Computed values

Ba8Pt8Te9O47 (P1), non-spin-polarized by r2SCANh -> formation enthalpy -1.50 eV atom⁻¹
TaNb4Se2S2 (C2/m) by LDA -> formation enthalpy -0.90 eV atom⁻¹
Lu3Pt4 (R-3) by r2SCAN -> formation enthalpy -1.32 eV atom⁻¹
Hf12Sn3TcO32 (C2) by PBE0 -> formation enthalpy -3.12 eV atom⁻¹
Mn13Fe2 (C2/m) by r2SCAN -> formation enthalpy 0.05 eV atom⁻¹
Ti4Rh3 (R-3) by r2SCAN -> formation enthalpy -0.71 eV atom⁻¹
Ti8Rh7Al15 (Imm2) by r2SCAN -> formation enthalpy -0.83 eV atom⁻¹
LiNd5S8 (I-4) by HSE06 -> formation enthalpy -2.21 eV atom⁻¹
Zn5In2S8 (I-4m2) by r2SCAN -> formation enthalpy -0.89 eV atom⁻¹
Sn8Po(CN)(SCN)7F8 (Cm) by r2SCAN+rVV10 -> formation enthalpy -0.61 eV atom⁻¹
L21 Co2ZrAl by r2SCAN -> formation enthalpy -0.51 eV atom⁻¹
Zr4BN2 (Cmmm) by r2SCAN -> formation enthalpy -1.37 eV atom⁻¹
BaAg2Sb2 (P4/nmm) by r2SCAN+rVV10 -> formation enthalpy -0.58 eV atom⁻¹
MgRu2O6 (P-31m) by r2SCAN -> formation enthalpy -1.48 eV atom⁻¹
BiTiNbO6 (Pna21) by r2SCAN+rVV10 -> formation enthalpy -2.69 eV atom⁻¹
Cu32Cd15PtO64 (C2) by r2SCAN+U -> formation enthalpy -0.82 eV atom⁻¹
Ca3BN3 (P4/mmm) by r2SCAN+rVV10 -> formation enthalpy -1.32 eV atom⁻¹
tin diselenide (P21/c) by r2SCAN+rVV10 -> formation enthalpy -0.36 eV atom⁻¹ [measured: SnSe2 (P-3m1): formation enthalpy -0.4308 eV/atom (298 K)]
MgSn7Nb8O28 (C2) by HSE06 -> formation enthalpy -2.19 eV atom⁻¹
Ga2Si2O7 (C2/m) by r2SCAN -> formation enthalpy -2.53 eV atom⁻¹
Mg4Rh3Ag (R-3m) by r2SCAN+rVV10 -> formation enthalpy -0.42 eV atom⁻¹
Sc4CSe3 (R-3m) by r2SCAN -> formation enthalpy -1.57 eV atom⁻¹
Ni8Si2P (C2/m) by r2SCAN -> formation enthalpy -0.43 eV atom⁻¹
Ta5Ge (Cmmm) by r2SCAN -> formation enthalpy -0.12 eV atom⁻¹